Task: estimate the DFT (r2SCAN) result for BaLa4O6 [C2/m].
Answer: density ρ 6.64 g/cm³, energy above the convex hull of competing phases 79 meV atom⁻¹, cohesion energy 6.43 eV atom⁻¹ and Fermi-level density of states 0.17 per eV per atom

Task: estimate the r2SCAN with independent particles and HSE06's gap, at 589 nm result for Cu2CdSiSeS3 [Cm].
Answer: birefringence at 589 nm (if below the direct band gap) 0.080 and sub-direct-gap refractive index n(589 nm) 2.78

Task: estimate the DFT (r2SCAN) result for Ba4Zr2SnTeO12 [R3].
Answer: calculated Eg 2.59 eV

Q: What does DFT (r2SCAN) give for the Ca2Rh3Sb (01-15) surface [R-3m]?
A: The work function is 3.55 eV.

Q: What does DFT (r2SCAN) give for Ti6AuIn [Pm-3]?
A: The E_f is -0.28 eV atom⁻¹.

Q: What does r2SCAN+rVV10 give for Cs4TlInSb4 [Pnma]?
A: The E_f is -0.53 eV atom⁻¹.

Q: What does DFT (r2SCAN) give for Li2Ba3Fe4As6 [Fmmm]?
A: The V/N is 22.3 Å^3/atom.

Task: estimate the DFT (r2SCAN) result for TbPd2PtB [P4mm].
Answer: E_f -0.86 eV atom⁻¹

Q: What does DFT (r2SCAN) give for Li2WSiN4 [I-4] (temperature: 300)?
A: The max. principal κL (300 K, BTE, r2SCAN) is 19.73 W m-1 K-1, the average lattice thermal conductivity κL at 300 K without isotope scattering (Boltzmann transport equation, r2SCAN) is 15.57 W m-1 K-1, the relative weight of four-phonon processes in the scattering of heat-conducting phonons at 300 K (r2SCAN Boltzmann transport) is 3.1 %, the Λ50 at 300 K (phonon BTE, r2SCAN) is 67.2 nm, the κph,a (300 K, r2SCAN BTE) is 13.00 W m-1 K-1 and the κL along b at 300 K (r2SCAN, phonon BTE) is 13.00 W m-1 K-1.

Task: estimate the DFT (r2SCAN) result for the BaAu2Ge2 (112) surface [I4/mmm].
Answer: surface formation energy 0.60 J m-2

Q: What does r2SCAN+rVV10 give for AsSF [P212121]?
A: The bulk elastic modulus is 17 GPa.

Q: What does DFT (r2SCAN) give for Al2S3 [Cc]?
A: The density ρ is 2.28 g/cm³, the energy above the convex hull of competing phases is -67 meV atom⁻¹ and the cohesion energy is 4.45 eV atom⁻¹.
In experiments on Al2S3 (P61), the cohesive energy is 4.59 eV per atom (heats of formation). In experiments on Al2S3 (hexagonal, P63mc), the density is 2.37 g/cm³.